We ran optB86b-vdW+U on Au substituting for Mg (AuMg) in Mg$_{6}$SnO$_{8}$ (Fm$\bar{3}$m, cubic) (1 in 24) and found that its net spin magnetization integrated over the cell is 0.999 μ_B and its largest atomic spin magnetic moment is 0.498 μ_B.
When a neutral O vacancy (3-fold site) in NaH3O2 (Pbca) (48-atom cell, from the pure elements) is calculated with LDA (remark: doubtful: it includes the strain energy of another functional's geometry), the formation enthalpy is 4.51 eV.